First-principles data

* Co$_5$B$_2$P [I4/mcm]: r2SCAN volume per atom 9.1 Å3/atom
* KNa$_3$AgF$_5$ [R3m]: r²SCAN+U volume per atom 14.7 Å3/atom
* Ti$_5$MoSb$_2$ [P4$_2$/mcm]: r2SCAN volume per atom 17.4 Å3/atom
* Ra$_2$TiTcO$_6$ [Amm2]: r²SCAN+U volume per atom 13.6 Å3/atom